Simulation summary

With r2SCAN, we obtain for the 99Ru Mössbauer spectrum of ThRu₂Si₂ [#139] a Ru Mössbauer isomer shift with respect to ruthenium metal of -0.27 mm/s, a nuclear quadrupole coupling constant of ruthenium of 0.19 mm/s, an EFG V_zz (Ru) of 2.45 ×10²¹ V/m² and a ruthenium electric field gradient (EFG) asymmetry parameter of 0.00.

With r2SCAN+rVV10, we obtain for the 99Ru Mössbauer spectrum of RuSnSb₆ [#12] a Ru Mössbauer isomer shift with respect to ruthenium metal of -0.55 mm/s, a nuclear quadrupole coupling constant of ruthenium of -0.13 mm/s, an EFG V_zz (Ru) of -1.64 ×10²¹ V/m² and a ruthenium electric field gradient (EFG) asymmetry parameter of 0.71.

Calculations on the 99Ru Mössbauer spectrum of ZrTiRu [#74] with r2SCAN yield a Ru Mössbauer isomer shift with respect to ruthenium metal of 0.19 mm/s, a nuclear quadrupole coupling constant of ruthenium of -0.78 mm/s, an EFG V_zz (Ru) of -10.0 ×10²¹ V/m² and a ruthenium electric field gradient (EFG) asymmetry parameter of 0.20.

With r2SCAN, we obtain for the 99Ru Mössbauer spectrum of NbRu₂Ir [#123] a Ru Mössbauer isomer shift with respect to ruthenium metal of -0.03 mm/s, a nuclear quadrupole coupling constant of ruthenium of -0.08 mm/s, an EFG V_zz (Ru) of -1.09 ×10²¹ V/m² and a ruthenium electric field gradient (EFG) asymmetry parameter of 0.80.

Calculations on the 99Ru Mössbauer spectrum of La₃Ru₂Pd [#123] with r2SCAN yield a Ru Mössbauer isomer shift with respect to ruthenium metal of -0.06 mm/s, a nuclear quadrupole coupling constant of ruthenium of 0.11 mm/s, an EFG V_zz (Ru) of 1.36 ×10²¹ V/m² and a ruthenium electric field gradient (EFG) asymmetry parameter of 0.00.

Calculations on the 99Ru Mössbauer spectrum of HoRu2Si2 [I4/mmm] with r2SCAN yield a Ru Mössbauer isomer shift with respect to ruthenium metal of -0.28 mm/s, a nuclear quadrupole coupling constant of ruthenium of 0.48 mm/s, an EFG V_zz (Ru) of 6.21 ×10²¹ V/m² and a ruthenium electric field gradient (EFG) asymmetry parameter of 0.00.

With r2SCAN, we obtain for the 99Ru Mössbauer spectrum of Ta₂Ni₂Ru [#127] a Ru Mössbauer isomer shift with respect to ruthenium metal of -0.15 mm/s, a nuclear quadrupole coupling constant of ruthenium of 0.38 mm/s, an EFG V_zz (Ru) of 4.95 ×10²¹ V/m² and a ruthenium electric field gradient (EFG) asymmetry parameter of 0.00.

Calculations on the 99Ru Mössbauer spectrum of Nb₆NiRu [#200] with r2SCAN yield a Ru Mössbauer isomer shift with respect to ruthenium metal of 0.20 mm/s and a nuclear quadrupole coupling constant of ruthenium of 0.00 mm/s.

With r2SCAN, we obtain for the 99Ru Mössbauer spectrum of FeRuRh₄ [#47] a Ru Mössbauer isomer shift with respect to ruthenium metal of -0.04 mm/s, a nuclear quadrupole coupling constant of ruthenium of 0.17 mm/s and an EFG V_zz (Ru) of 2.25 ×10²¹ V/m².

Calculations on the 99Ru Mössbauer spectrum of V5Ru2Ir [I4/mmm] with r2SCAN yield a Ru Mössbauer isomer shift with respect to ruthenium metal of 0.08 mm/s, a nuclear quadrupole coupling constant of ruthenium of -0.04 mm/s, an EFG V_zz (Ru) of -0.46 ×10²¹ V/m² and a ruthenium electric field gradient (EFG) asymmetry parameter of 0.00.

With r2SCAN, we obtain for the 99Ru Mössbauer spectrum of Ba3NdRu2O9 [P63/m] a Ru Mössbauer isomer shift with respect to ruthenium metal of -0.06 mm/s, a nuclear quadrupole coupling constant of ruthenium of -0.76 mm/s, an EFG V_zz (Ru) of -9.85 ×10²¹ V/m² and a ruthenium electric field gradient (EFG) asymmetry parameter of 0.07.

With r2SCAN, we obtain for the 99Ru Mössbauer spectrum of Ba₃SrRu₂O₉ [#15] a Ru Mössbauer isomer shift with respect to ruthenium metal of 0.08 mm/s, a nuclear quadrupole coupling constant of ruthenium of -0.16 mm/s, an EFG V_zz (Ru) of -2.01 ×10²¹ V/m² and a ruthenium electric field gradient (EFG) asymmetry parameter of 0.59.

With r2SCAN, we obtain for the 99Ru Mössbauer spectrum of La3RuAu2 [Cmmm] a Ru Mössbauer isomer shift with respect to ruthenium metal of -0.03 mm/s, a nuclear quadrupole coupling constant of ruthenium of -0.25 mm/s, an EFG V_zz (Ru) of -3.24 ×10²¹ V/m² and a ruthenium electric field gradient (EFG) asymmetry parameter of 0.34.

Calculations on the 99Ru Mössbauer spectrum of MgRuGe₄ [#140] with r2SCAN yield a Ru Mössbauer isomer shift with respect to ruthenium metal of -0.43 mm/s, a nuclear quadrupole coupling constant of ruthenium of 0.05 mm/s, an EFG V_zz (Ru) of 0.62 ×10²¹ V/m² and a ruthenium electric field gradient (EFG) asymmetry parameter of 0.00.

With r2SCAN, we obtain for the 99Ru Mössbauer spectrum of ZrRuIrAl [#216] a Ru Mössbauer isomer shift with respect to ruthenium metal of -0.43 mm/s and a nuclear quadrupole coupling constant of ruthenium of 0.00 mm/s.

Calculations on the 99Ru Mössbauer spectrum of Mn₂RuRh [#123] with r2SCAN yield a Ru Mössbauer isomer shift with respect to ruthenium metal of -0.12 mm/s, a nuclear quadrupole coupling constant of ruthenium of 0.02 mm/s, an EFG V_zz (Ru) of 0.24 ×10²¹ V/m² and a ruthenium electric field gradient (EFG) asymmetry parameter of 0.00.

Calculations on the 99Ru Mössbauer spectrum of Ti₂RuIn [#123] with r2SCAN yield a Ru Mössbauer isomer shift with respect to ruthenium metal of 0.14 mm/s, a nuclear quadrupole coupling constant of ruthenium of 0.51 mm/s, an EFG V_zz (Ru) of 6.55 ×10²¹ V/m² and a ruthenium electric field gradient (EFG) asymmetry parameter of 0.00.

Calculations on the 99Ru Mössbauer spectrum of La₈RuAu₂C [#2] with r2SCAN yield a Ru Mössbauer isomer shift with respect to ruthenium metal of 0.47 mm/s, a nuclear quadrupole coupling constant of ruthenium of -0.40 mm/s, an EFG V_zz (Ru) of -5.11 ×10²¹ V/m² and a ruthenium electric field gradient (EFG) asymmetry parameter of 0.23.

Calculations on the 99Ru Mössbauer spectrum of BiScRuO₆ [#163] with r2SCAN yield a Ru Mössbauer isomer shift with respect to ruthenium metal of 0.10 mm/s, a nuclear quadrupole coupling constant of ruthenium of -0.04 mm/s, an EFG V_zz (Ru) of -0.54 ×10²¹ V/m² and a ruthenium electric field gradient (EFG) asymmetry parameter of 0.00.

Calculations on the 99Ru Mössbauer spectrum of LaNiRuAs₂ [#129] with r2SCAN yield a Ru Mössbauer isomer shift with respect to ruthenium metal of -0.58 mm/s, a nuclear quadrupole coupling constant of ruthenium of -0.04 mm/s, an EFG V_zz (Ru) of -0.48 ×10²¹ V/m² and a ruthenium electric field gradient (EFG) asymmetry parameter of 0.00.

With r2SCAN, we obtain for the 99Ru Mössbauer spectrum of CrMn₂Ru [#123] a Ru Mössbauer isomer shift with respect to ruthenium metal of -0.14 mm/s, a nuclear quadrupole coupling constant of ruthenium of -0.04 mm/s, an EFG V_zz (Ru) of -0.46 ×10²¹ V/m² and a ruthenium electric field gradient (EFG) asymmetry parameter of 0.00.

Calculations on the 99Ru Mössbauer spectrum of Y4RuAu3 [P4/mmm] with r2SCAN yield a Ru Mössbauer isomer shift with respect to ruthenium metal of -0.17 mm/s, a nuclear quadrupole coupling constant of ruthenium of 0.20 mm/s, an EFG V_zz (Ru) of 2.54 ×10²¹ V/m² and a ruthenium electric field gradient (EFG) asymmetry parameter of 0.00.

With r2SCAN, we obtain for the 99Ru Mössbauer spectrum of Sr₂RuCuN [#123] a Ru Mössbauer isomer shift with respect to ruthenium metal of 0.06 mm/s, a nuclear quadrupole coupling constant of ruthenium of -1.70 mm/s, an EFG V_zz (Ru) of -22.0 ×10²¹ V/m² and a ruthenium electric field gradient (EFG) asymmetry parameter of 0.00.

With r2SCAN, we obtain for the 99Ru Mössbauer spectrum of V₃Mo₂Ru [#123] a Ru Mössbauer isomer shift with respect to ruthenium metal of 0.07 mm/s, a nuclear quadrupole coupling constant of ruthenium of -0.38 mm/s, an EFG V_zz (Ru) of -4.97 ×10²¹ V/m² and a ruthenium electric field gradient (EFG) asymmetry parameter of 0.00.